Calculated properties

an O vacancy near the interface of SiO2 on 4H-SiC(1-100), 2.0 Å into the amorphous SiO2 from interface 1, at a site bonded to 2 Si by DFT-HSE06 (remark: one site in one model; one charge is only metastable; a nearby site is lower; a lower state of another sort isn't counted; the carrier is trapped on other atoms nearby; this method missed its lab check) → defect level (0/-1) above EV of 4H-SiC 3.54 eV, 0/-1 transition level below the CBM of 4H-SiC -0.41 eV, 0/-1 CTL referenced to the VBM of amorphous SiO2 5.74 eV, Ec − E(0/-1), amorphous SiO2 1.73 eV, defect level (-1/-2) above EV of 4H-SiC 4.30 eV, -1/-2 transition level below the CBM of 4H-SiC -1.16 eV